{"compound": "HfRh2Pt", "space_group": "P4/mmm, #123", "system": "on the lattice of HfRh2Ni", "method": "HSE06 hybrid DFT", "remark": "without LO-TO splitting", "top optical phonon [cm-1]": 252}
{"compound": "HfGa2Al", "space_group": "I4/mmm, #139", "method": "TM", "energy of formation [eV/atom]": -0.43}
{"compound": "BaPt3Ge2", "space_group": "P6/mmm", "method": "DFT-LDA", "calculated band gap [eV]": 0.00}
{"compound": "Be4Te3O", "space_group": "Amm2, #38", "method": "DFT (PBEsol)", "reflectance at 589 nm [%]": 25.20, "refractive index at 589 nm": 2.997, "extinction coefficient at 589 nm": 0.224, "refractive index at 193 nm": 1.912, "extinction coefficient at 193 nm": 2.564}
{"compound": "VTiSi2C4", "space_group": "P3m1, #156", "method": "RPA@r2SCAN", "energy of formation [eV/atom]": -0.07}
{"compound": "NaLaVO4", "space_group": "P4/nmm, #129", "method": "PET-OMat-S (machine-learned potential)", "remark": "not the ground state", "bulk modulus [GPa]": 108}
{"compound": "In4Al2As3P3", "space_group": "P3m1", "method": "rSCAN", "calculated band gap [eV]": 1.03}
{"compound": "In2GaAlP3Sb", "space_group": "Cm, #8", "method": "r2SCAN meta-GGA", "lowest optical phonon at the zone centre (negative if imaginary) [cm⁻¹]": 61.95}
{"compound": "Ca3PBrI2", "space_group": "Pm", "system": "on the lattice of Cd3PBrI2", "method": "HISS+SOC", "calculated band gap [eV]": 3.05}
{"compound": "CsBe4P3", "space_group": "P4/mmm, #123", "method": "DFT (PBEsol)", "remark": "doubtful", "static permittivity": 15.4}
{"compound": "Ag2ZnSiSe4", "space_group": "Pc", "method": "r2SCAN meta-GGA", "bulk modulus [GPa]": 57}
{"compound": "ordered Mo1.5W0.5O3", "space_group": "R3, #146", "method": "PBEsol+DMFT", "largest lasting moment of a d shell in the paramagnet [μB]": 0.020, "largest instantaneous moment of a d shell [μB]": 1.628, "mass enhancement of the quasiparticles": 1.101}